Simulation summary

We ran PET-OMat-S (machine-learned potential) on substitutional P on the Si site (P_Si) (site 3 of 5) in C6 Pb1 Si5 (space group #8) (1/10 substitution) and found that its ΔE_sub is 1.44 eV. We ran r2SCAN on Ag3 Au1 Cu8 Sn4 (space group #8) and found that its average DOS within approximately ±0.4 eV of the Fermi level is 0.274 states/eV per atom. We ran rSCAN on a (112̄0)-oriented ordered Hg₀.₅Zn₀.₅S₀.₅Se₀.₅ surface (space group #156) (8.0-Å-thick slab) and found that its electron affinity χ is 4.27 eV. When wurtzite ZnS (space group #186) is calculated with PBEsol, the formation energy is -0.81 eV atom⁻¹. As measured, ZnS (sphalerite, F-43m) has a formation enthalpy of -206 kJ/mol (298 K).